crystal & system & functional & remark & formation energy at the electrode's Fermi level (against bcc W) [eV] \\
\hline
W vacancy in a stack of orthorhombic Hf0.5Zr0.5O2 between W(001) electrodes with 6.0 more O per nm² & electrode surface layer at interface 1, local coordination 2×O + 6×W, areal concentration 7.5×10¹³ cm⁻² & HSE06 & one site in one model; includes another atom's leaving its site; includes a wider rearrangement of the stack; a hybrid's energy for a metal is a doubtful reference; not checked against measurements & 1.19 \\